Computed values

Compound & System & Theory & Result \\
\hline
second intermediate in the aqueous cleavage of the Si-Si bond of SiHF-Si on an edge of a ten-atom cage cut from silicon and capped with H, as on a (100) face (a cluster model of silicon) by water (helped by H3PO4) & 3 further explicit waters, etchant at 1 mol/L, associative path; at this point: with the bond broken and a new group on the center & B3LYP-D4/C-PCM & distance between the central Si and the leaving Si 4.248 Å; silicon–oxygen distance in the new bond 1.647 Å; angle between the newly formed bond and the leaving-group bond 39 degrees \\
initial transition state for cleaving the Si-Si bond of Si(OH)$_3$-SiH(SiH$_3$)$_2$ (cluster model of Si) with aqueous HF & 3 further explicit waters, etchant at 1 mol/L, associative path; at this point: Si-F forms & B3LYP-D4/C-PCM & distance between the central Si and the leaving Si 2.333 Å; magnitude of the imaginary frequency ν‡ 150 cm-1; internuclear distance of the nascent Si–F bond 2.194 Å; angle between the forming bond and the leaving-group bond 79 degrees \\
transition state in the aqueous oxidation of the Si-Si bond of SiH2-Si on an edge of a ten-atom cage cut from silicon and capped with H, as on a (100) face (a cluster model of silicon) by H2SO5 & 3 further explicit waters, etchant at 1 mol/L, its parts already together, one-step oxidation; at this point: 2 Si-O bonds form, Si-Si breaks, O-O breaks and 2 H transfers & B3LYP-D4/C-PCM & distance between the central Si and the leaving Si 2.442 Å; magnitude of the imaginary frequency ν‡ 532 cm-1; internuclear distance of the nascent Si–O bond 1.857 Å; angle between the forming bond and the leaving-group bond 73 degrees \\
third intermediate in the aqueous cleavage of the Si-Si bond of SiF2-Si on an edge of a ten-atom cage cut from silicon and capped with H, as on a (100) face (a cluster model of silicon) by acid hydrolysis with H3O⁺ & 3 further explicit waters, etchant at 1 mol/L, associative path; at this point: with the bond broken and a new group on the center & B3LYP-D4/C-PCM & distance between the central Si and the leaving Si 4.363 Å; silicon–oxygen distance in the new bond 1.641 Å; angle between the newly formed bond and the leaving-group bond 40 degrees \\
third transition state in the aqueous cleavage of the Si-Si bond of SiHF-Si on an edge of a ten-atom cage cut from silicon and capped with H, as on a (100) face (a cluster model of silicon) by F⁻ with NH4⁺ & 3 further explicit waters, etchant at 1 mol/L, its parts already together, associative path; at this point: Si-O forms & B3LYP-D4/C-PCM & distance between the central Si and the leaving Si 5.182 Å; magnitude of the imaginary frequency ν‡ 51 cm-1; internuclear distance of the nascent Si–O bond 2.364 Å; angle between the forming bond and the leaving-group bond 29 degrees \\